| compound | system | theory | remark | result |
|---|---|---|---|---|
| SiI3CH2CHCH2 adsorbed on Ni/Si-terminated NiSi(111) | - | rev-vdW-DF2 | this method missed its lab check | adsorption energy E_ads (negative = bound) -1.92 eV; energy of formation from CH4(g), SiH4(g), HI(g) and H2(g) -1.12 eV |
| MoF6 on unpassivated, bare Ru(0001) | associative (non-dissociative) adsorption at 0.99 nm⁻² | vdW-DF2 | the same calculation in r2SCAN+rVV10 missed its lab check; at best metastable, as a reacted form is lower in r2SCAN+rVV10 | adsorption energy (negative if bound) -1.19 eV |
| FeCp2 adsorbed on hydroxylated α-Al2O3(0001), with 15.3 bridging OH per nm² | associative (non-dissociative) adsorption at 0.73 nm⁻² | r2SCAN+rVV10 | not checked against measurements | adsorption energy (negative if bound) -0.72 eV |
| Hf(NMe2)4 adsorbed on bare β-Ga2O3(010) | coverage 0.73 per nm², intact | r2SCAN+rVV10 | not checked against measurements; partly dissociated, with a bond stretched by over 18%; the surface is metastable, as it has a lower form; a bond of the surface opens | adsorption energy (negative if bound) -5.63 eV |
| NO on unpassivated, bare Ni(111) | associative (non-dissociative) adsorption at 1.20 nm⁻² | RPBE | the same calculation in r2SCAN+rVV10 missed its lab check | adsorption energy (negative if bound) -2.00 eV |
| SiH(NMe2)3 adsorbed on bare rutile SnO2(110) | associative (non-dissociative) adsorption at 0.78 nm⁻² | ωB97M-V//r2SCAN+rVV10 | not checked against measurements; depends on the slab's thickness; at best metastable, as a reacted form is lower in r2SCAN+rVV10 | adsorption energy (negative if bound) -2.74 eV |
| SF4 adsorbed on α-cristobalite SiO2(101) with a mixed termination of 2.4 trimethylsiloxy and 2.4 OH nm⁻² | associative (non-dissociative) adsorption at 0.61 nm⁻² | rev-vdW-DF2//r2SCAN+rVV10 | not checked against measurements; distant slab atoms move, so it may depend on the cell's size; one of several forms of this termination; at best metastable, as a reacted form is lower in r2SCAN+rVV10 | adsorption energy (negative if bound) -0.39 eV |
| RuO4 on amorphous Si2N2O with NH2, OH and NH surface densities of 1.7, 3.4 and 3.4 nm⁻² | associative (non-dissociative) adsorption at 0.85 nm⁻² | r2SCAN+rVV10 | not checked against measurements; the gap nearly closes, so it's sensitive to the cell and method; one small patch, and a learned potential made the glass; the surface is metastable, as it has a lower form; at best metastable, as a reacted form is lower in r2SCAN+rVV10 | adsorption energy (negative if bound) -0.57 eV |